- rhombohedral KTlI₂ (#160), under uniaxial strain of +4.5% in the [112̄0] direction: PET-OMat-S (machine-learned potential) strain energy Es 2.936 meV per atom, σ_uniaxial (tensile > 0) 0.447 GPa
- rhombohedral ScSbNi₂O₆ (#146), (112̄0)-plane biaxial strain: -1%: SevenNet-l3i5 (machine-learned potential) (remark: not the ground state) strain energy Es 1.855 meV per atom, mean in-plane stress σ∥ (positive = tensile) -2.675 GPa
- WRh (Pmma), +2.4% biaxial strain in the (010) plane: PET-OMat-S (machine-learned potential) strain energy Es 27.30 meV per atom, mean in-plane stress σ∥ (positive = tensile) 12.13 GPa
- orthorhombic Sr₂Mg₂SeS₃ (#25): WC hole conductivity effective mass (directional harmonic mean) 0.552 m0